Calculated properties

Formula  Symmetry  System  Method  Remark  Result
oxygen interstitial defect in a-In-Zn-O, In/Zn = 1/3  -  at a site where it rests at charge 0 as a peroxide ion, with O bonded to Zn at 1.98 Å, Zn at 2.04 Å, Zn at 2.42 Å, and O bonded to Zn at 1.98 Å, Zn at 2.04 Å  HSE06 hybrid DFT  a learned potential made the glass; not checked against measurements, and a related check on crystals missed; the RPA puts such levels lower in energy; one site in one model; includes a lasting rearrangement of the glass  transition level below conduction band (0/-2) 0.53 eV
polar orthorhombic (Pca21) Hf0.5Zr0.5O2 with Ba on 6.25% of the cation sites and Nb on 12.5% of the cation sites  -  stress-free, one quasi-random Hf13Zr13Nb4Ba2O64 cell, uniform polarization reversal with the polar and spacer layers swapping roles  r2SCAN+rVV10  -  mean travel of the anions relative to the cations 0.545 Å; effective charge of an anion over its travel -1.94 e
O dangling bond (backed by one Si) with F in place of the O near the interface of SiO2 on Si(110)  -  5.8 Å into the amorphous SiO2 from interface 1  HSE06 hybrid DFT  one site in one model; not checked against measurements  passivation reaction energy (negative if exothermic) exchanging atoms with F2 molecules and O2 molecules (Fermi level at mid-gap of Si) -2.91 eV
CH3CHCHC(CH3)O/RuAl(110) with mixed Al/Ru termination  -  -  RPBE//rev-vdW-DF2  the same calculation in rev-vdW-DF2 missed its lab check  adsorption energy (negative if bound) -0.85 eV; formation energy (against CH4(g), H2O(g) and H2(g)) 5.11 eV
amorphous In-Ga-Zn-O (In:Ga:Zn = 1:4:1)  -  O atom (bonded to 1 In, 1 Ga and 1 Zn; 3.41 Å from the defect) at interstitial H (charge -1; as a hydroxyl; nearest metals Zn at 2.4 Å, Ga at 2.5 Å, In at 2.6 Å, Zn at 2.7 Å and Zn at 2.7 Å)  LAK on r2SCAN geometries  such values missed their lab check; a learned potential made the glass; it may ionize in a larger cell; metals trap two of the electrons, and in HSE06 such forms are almost never as stable as charge +1  quadrupole coupling C_Q of ¹⁷O 4.42 MHz
β-Ga2O3  C2/m  Be on Ga's site next to Si on Ga's site, charge 0, at a 4-fold site of Ga, C1 symmetry, local vibrational mode: the highest of 4, mainly a stretch of O-Si  HSE06 at r2SCAN's lattice  its lab check passed, but had no case like this  harmonic wavenumber 912 cm-1
α-cristobalite SiO2(101) with 4.9 single silanols per nm²  -  band of the bend of CH bonded to two C and Ir (mixed with the C-C stretch of CH2 bonded to two C; the 5th highest in wavenumber of 8 such; 2 modes per cell) at the reacting site after the step O-H* + Ir(EtCp)(cod) → O-Ir(cod)* + EtCpH (cod = 1,5-cyclooctadiene), 1.6 nm² cell  r2SCAN+rVV10  not checked against measurements; the product may have lower forms  infrared intensity (per cell, field normal to the surface) 0.6 km/mol
hydroxylated m-HfO2(-111) (2.3 terminal OH and 2.3 μ-OH per nm²)  -  band of the Hf-O stretch of O bonded to Hf and Si (mixed with the antisymmetric Hf-O stretch of O bonded to three Hf and Si; one mode per cell) at the reacting site after the step O-H* + SiCl4 → O-SiCl3* + HCl, 1.3 nm² cell  GGA-PBEsol  not checked against measurements; the product may have lower forms  infrared intensity (per cell, field normal to the surface) 13 km/mol